[r²SCAN+rVV10] RuO₂(110) on a MgF₂(110) substrate: minimum interfacial distance = 2.02 Å, dipole-induced potential shift at the interface = -1.00 eV
[r²SCAN+rVV10] Cu₂ZnSiTe₄(001) on a CaMg₂N₂(0001) substrate: ideal work of separation = 0.846 J m-2, minimum interfacial distance = 1.96 Å, dipole-induced potential shift at the interface = 1.24 eV
[r²SCAN+rVV10 with HSE06 band edges] Fm-3m CaF2(111) on Fm-3m Na2Te(111): valence-band edge of CaF₂ above that of Na₂Te = -5.25 eV, conduction-band edge of CaF₂ above that of Na₂Te = 1.52 eV
[r²SCAN+rVV10 with HSE06 band edges] I-42d AgGaS2(110) on I-42d CuAlS2(101): valence-band edge of AgGaS₂ above that of CuAlS₂ = -0.625 eV, conduction-band edge of AgGaS₂ above that of CuAlS₂ = -1.49 eV
[r²SCAN+rVV10] I4/mmm La2BiO2(103) on Fm-3m Rb2Te(110) (remark: this method failed a lab check: work of separation): ideal work of separation = 0.468 J m-2
[r²SCAN+rVV10 with HSE06 band edges] C2/m Nb6C5(021) on P63/mmc BN(0001) (remark: this method failed a lab check: a barrier's change between two metals on one substrate): n-type Schottky barrier = 1.59 eV, p-type Schottky barrier = 3.92 eV
[r²SCAN+rVV10] ErSb(100) on a V₂AlC(101̄0) substrate: ideal work of separation = 1.29 J m-2, minimum interfacial distance = 2.51 Å, contact potential difference Φ(ErSb) − Φ(V₂AlC) = -0.235 eV
[r²SCAN+rVV10 with HSE06 band edges] polar orthorhombic ZrO₂(100) on a triclinic HfZrO₄(001) [baddeleyite (001)] substrate: valence-band edge of ZrO₂ above that of HfZrO₄ = -0.150 eV, conduction-band edge of ZrO₂ above that of HfZrO₄ = -0.0177 eV